Calculated properties

With r²SCAN, we obtain for N on Si's site near the interface of SiO2 on Si(001) (8.9 Å into the Si from interface 1, at a site bonded to 4 Si) (remark: one site in one model; the same calculation in HSE06 missed its lab check) an energy of the +1/0 charge transition level above the valence-band maximum of silicon of 0.13 eV and an energy of the 0/-1 charge transition level above the valence-band maximum of silicon of 0.69 eV.
Calculations on an O vacancy with added Cl near the interface of HfO2/SiO2 on Si(001) (0.1 Å into the amorphous SiO2 from interface 1, the upper (001) face of Si against SiO2) with HSE (remark: one site in one model; a metastable level; the passivant doesn't stay bonded at the defect; its rebonding leaves an atom further out short of a bond; this method missed its lab check) yield an energy of the +1/0 charge transition level above the valence-band maximum of silicon of 0.34 eV.